Calculated properties

1. Cs₂Al₂Si₃O₁₀ (space group Fdd2), Vac_Al⁰: DFT-r2SCAN change of the net moment by a vacancy 1 μB
2. Ac₂RuAl (space group Pmmn): r2SCAN+rVV10 volume 29 Å³/atom